Computed values

[PBEsol ΔSCF on r²SCAN+rVV10 geometries] fluorinated (1̄11) surface of monoclinic HfO₂ with 18.3 F atoms per nm², Sn atom (bonded to 4 N) of intact adsorbed Sn(NMe2)4, coverage 0.76 per nm² (remark: not checked against measurements; the surface is metastable, as it has a lower form; a bond of the surface opens): Sn 3d5/2 binding-energy shift from the gas-phase Sn(NMe2)4 reference (Sn bonded to 4 N) = 2.53 eV
[PBEsol ΔSCF on r²SCAN+rVV10 geometries] ZnO(101̄0) (wurtzite), hydroxylated, with 3.0 terminal OH/nm², 3.0 bridging OH/nm² and 3.0 H₂O/nm², Sn atom (in C6H18N3Sn; bonded to 3 N, and to 2 O of the surface) of the adsorbed product of the step O-H* + Sn(NMe2)4 → O-Sn(NMe2)3* + HNMe2, coverage 0.75 per nm² (remark: not checked against measurements; the product may have lower forms): Sn 3d5/2 binding-energy shift from the gas-phase Sn(NMe2)4 reference (Sn bonded to 4 N) = -0.56 eV
[HSE06 ΔSCF on r²SCAN+rVV10 geometries] F-covered Si(100)-p(2×1) with all dimers doubly occupied (one F per dimer Si), Sn atom (bonded to 4 N) of intact adsorbed Sn(NMe2)4, coverage 0.85 per nm² (remark: not checked against measurements; at best metastable, as a reacted form is lower; less sure, as electrons probably drifted into a level that the hole pulls down): Sn 3d5/2 binding-energy shift from the gas-phase Sn(NMe2)4 reference (Sn bonded to 4 N) = 1.41 eV